Calculations on the reaction (CH3)2NNH2* → N(CH3)2* + NH2* on Mo(110) precovered with 2.3 (EtCp) per nm² (1.75 nm² cell) with optB88-vdW//rev-vdW-DF2 (remark: the same calculation in rev-vdW-DF2 missed its lab check on clean surfaces' barriers; any barrier to entering the layer is left out) yield an energy of the transition state relative to the gas-phase reactant of -0.61 eV. Calculations on cyclo[C(CH₃)(SiH)CHCHCHCH]* → (MeCp)* + SiH* on the Si-terminated HfSi(210) surface (axes b < c < a) with optB88-vdW//rev-vdW-DF2 (remark: the same calculation in rev-vdW-DF2 missed its lab check) yield an activation barrier from the adsorbed reactant of 0.53 eV. With PBE0-D3(BJ) on r2SCAN+rVV10 geometries, we obtain for the reaction Si-O + HF → Si-F + H-O of one molecule with one Si-O bond in amorphous CaMgSi2O6 (mean over 3 typical bonds) (remark: the same calculation in r2SCAN+rVV10 missed its lab check on reaction energies; a learned potential made the glass; the search is unsure in glasses with a metal; many such bonds gave no path) a reaction energy (from the free gas and the empty glass, negative if favourable) of -0.04 eV. With r2SCAN+rVV10, we obtain for Y-substituted rutile TiO₂ (8-f.u. supercell, 2 Y_Ti, 1 oxygen vacancy) (coherent epitaxial (101) film on IrO₂, most stable of the arrangements tested, P1 structure) (remark: not checked against measurements; the rutile cell is partly reconstructed; the film keeps a shear from its dopants' order) a strain imposed on the film's plane through the basal lattice constant (positive if tensile) of -5.57 % and a strain imposed on the film's plane through lattice constant c (positive if tensile) of 0.77 %.